Simulation summary

MgCoGe (P4/nmm), (100) facet, film thickness 5.8 Å | PBEsol+DMFT | largest persistent d-electron local moment in the paramagnet 0.326 μ_B | max. instantaneous d moment 1.410 μ_B | quasiparticle mass enhancement 1.434
Ba2CaTeO6 (Fm-3m), (110) surface, 11.8 Å film | PBEsol | surface energy per unit area 1.11 J/m²
Sr₂Si₂S₃O₃ (Fmmm) | rMGGAC | mean density of states in a window of roughly ±0.4 eV centred on EF 0.140 states/eV per atom
Sn₂Ge₅ (P1̄), P_Ge defect (site 2 of 5), 1 of 20 replaced | optB86b-vdW (remark: doubtful: it includes the strain energy of another functional's geometry) | substitution energy E_sub 0.38 eV
BaSr₅Sn₂Te₈ (Amm2) | r2SCAN | V/N 37.9 Å^3/atom
Ir₂CoZn (P4mm) | PBEsol | bulk modulus K 242 GPa
Ti₂Ge (P4/nmm), (101) facet, film thickness 9.7 Å | HSEsol | calculated Eg 0.00 eV
Ca₃ScCoO₆ (R3̄c), Zn_Co defect, 1 of 4 replaced | HSE06 | calculated E_LUMO − E_HOMO 1.693 eV | total magnetic moment per cell 1 μ_B | largest on-site spin moment 1.026 μ_B